DFT results

With DFT-LDA, we obtain for Si7Ge [P-43m] a polycrystalline transverse sound velocity of 4.799 km/s and an elastic Debye temperature θ_D of 584.2 K.